Simulation summary

Q: What does r²SCAN on r²SCAN+rVV10 geometries give for a surface Cu atom (bonded to 8 Cu, and to Al of the adsorbate; level with the adsorbate-free surface's top heavy atom; one of 3 alike) beside the adsorbed product of the step AlMe* → Al* + Me* (earlier: AlMe3 monomer dissociates at its bond to Me, then the fragment gives Me to the face) on pristine Cu(111) (coverage = 1.14/nm2) (remark: the product may have lower forms)?
A: The Bader charge of Cu (ground state) is -0.21 e, the Bader charge of Cu (with the core hole, counting its charge) is 0.30 e and the range of the initial-state Cu 2p3/2 shifts over the like atoms (highest less lowest) is 0.06 eV.